lone Ta adatom on the bare (010) face of NiSi (space group No. 62 in the Pnma setting, b shortest) by r²SCAN+rVV10 (remark: the adatom is only metastable, as it can enter the surface; a lower site may have been missed; the adatom is metastable, as it's lower once it enters or rearranges the surface; the thin slab distorts; the surface is metastable, as it has a lower form) -> nearest-neighbor Si distance at the lowest-energy site 2.50 angstrom, height above the topmost atom of the clean surface at the most stable adsorption site 0.71 angstrom, Bader charge in the most favourable adsorption site 0.99 e, size of the adatom's Hirshfeld spin moment at its lowest-energy binding site 0.00 μ_B
a single Si adatom on Si(100)-(2×1), with one Cl on each dimer atom by r²SCAN+rVV10 (remark: a lower site may have been missed; the adatom is metastable, as it's lower once it enters or rearranges the surface) -> nearest-neighbor Si distance at the lowest-energy site 2.39 angstrom, height above the topmost atom of the clean surface at the most stable adsorption site -2.21 angstrom, Bader charge in the most favourable adsorption site 0.16 e, size of the adatom's Hirshfeld spin moment at its lowest-energy binding site 0.00 μ_B